DFT results

chalcopyrite In₀.₅Ga₀.₅Sb, (110) slab, slab thickness = 11.2 Å | PBEsol | surface energy per unit area: 0.5 J/m^2
scheelite calcium tungsten oxide, Zr(Ca), 12.5% Zr substitution | MS0 | net magnetic moment of the simulation cell (spin only): 2.001 Bohr magnetons | largest on-site spin moment: 0.614 Bohr magnetons
ordered InSe₀.₇₅S₀.₂₅ (space group No. 6) | r2SCAN+D3(BJ) | formation energy: -0.7 eV atom⁻¹
Mn₄CuAl₅ (space group No. 123), (110) slab, slab thickness = 7.8 Å | PBEsol | DOS within ~0.2 eV of EF: 0.638 states/eV per atom | spin polarisation of the electronic states near the Fermi level: -0.90 % | largest on-site spin moment: 2.745 Bohr magnetons
Hf8Al2C3N3 (space group P-3m1) | r²SCAN | lattice constant a: 3.247 Å | c lattice constant: 24.69 Å
CoNi4Cu5 (space group C2/m), (110) surface, 10.1 Å film | PBEsol | mean nearest-neighbor separation: 2.401 Å | film thickness (nucleus to nucleus): 9.286 Å | smallest interatomic separation: 2.292 Å
Pd₆CuGa₅ (space group No. 10), (001) slab, slab thickness = 18.4 Å | HSE06 | work function: 4.7 eV
Cd₃S₂Te (space group No. 156), (112̄0) slab, slab thickness = 10.7 Å | HISS+SOC | electron affinity: 3.9 eV